1. P2Te3O11(101) surface in P21/c: r²SCAN surface energy per unit area 0.51 J/m^2
2. Zr5Sb3O in P63/mcm, (10-11) surface: r²SCAN surface energy per unit area 1.07 J/m^2
3. Bi3SbTe2(10-1) surface in C2/c: r2SCAN+rVV10 surface energy per unit area 0.37 J/m^2
4. Tl2Se(01-11) surface in P-3m1: r2SCAN+rVV10 (remark: perhaps lowered by a distortion) surface energy per unit area 0.23 J/m^2
5. NbRbS3(010) surface in Cmc21: r²SCAN surface energy per unit area 0.14 J/m^2
6. ZnBeSi2As4(101) surface in I-4: r²SCAN surface energy per unit area 0.99 J/m^2
7. ReSi in P213, (100) surface: r²SCAN surface energy per unit area 2.58 J/m^2
8. SnInPd2Ba(102) surface in P4/nmm: r²SCAN surface energy per unit area 0.81 J/m^2